[r2SCAN+SOC] Ca2AuCu (P4/mmm), neutral Ca vacancy, 32-atom cell: density of states within about 0.4 eV of the Fermi level = 0.586 states/eV per atom
[HSE06] NiCu5Al2 (P4/mmm), neutral Al vacancy (next to 8 Cu and 4 Ni), 32-atom cell: density of states within about 0.4 eV of the Fermi level = 0.275 states/eV per atom
[SCAN+rVV10] FeMoCr (#65) (remark: doubtful): density of states within about 0.4 eV of the Fermi level = 0.622 states/eV per atom, spin polarisation near the Fermi level = 11.63 %, largest spin moment on one atom = 2.758 μB
[vdW-DF2] Sn3CuO4, P substituting for O (next to 4 Sn) in a sheet, 1 in 16: density of states within about 0.4 eV of the Fermi level = 0.353 states/eV per atom
[rev-vdW-DF2] MoNb2TaSe8 (#25), neutral Mo on the Se site (site 4 of 4), calculated in a cell of 24 atoms: density of states within about 0.4 eV of the Fermi level = 0.516 states/eV per atom
[r2SCAN] Al9Cu2Ni2Pt2 (#156), neutral vacant Pt site (site 1 of 2), calculated in a cell of 45 atoms: density of states within about 0.4 eV of the Fermi level = 0.208 states/eV per atom
[HSE06] Ti5GaSb2 (I4/mcm): density of states within about 0.4 eV of the Fermi level = 0.539 states/eV per atom
[rev-vdW-DF2] Sn3CuAg11Sb (#25), neutral vacant Sn site (next to 12 Ag), calculated in a cell of 32 atoms: density of states within about 0.4 eV of the Fermi level = 0.295 states/eV per atom
[optB88-vdW] Hf5Te4 (I4/m): density of states within about 0.4 eV of the Fermi level = 0.589 states/eV per atom
[vdW-DF2] WTiMo2S8 (Imm2), neutral Ti-on-Mo antisite, 24-atom cell: density of states within about 0.4 eV of the Fermi level = 0.526 states/eV per atom
[MS-PBEl] WPt2 (Immm), Ca substituting for Pt, 10% Ca: density of states within about 0.4 eV of the Fermi level = 0.623 states/eV per atom
[GAM] Co4HfGe6 (#121), Sb-on-Ge substitution (site 1 of 2), 1/18 substitution: density of states within about 0.4 eV of the Fermi level = 0.550 states/eV per atom